First-principles data

GaCl2I [C2/m, no. 12], at 6 GPa
functional: HSE06+D3
calculated band-gap energy: 4.13 eV